Calculated properties

- dissociative ionization of gaseous TiF4(PH3) to TiF4⁺ + PH3 + 2e⁻ by electron impact: PBE0-D3(BJ)//ωB97X-D3(BJ) (remark: not checked against measurements) thermochemical threshold at 0 K 14.53 eV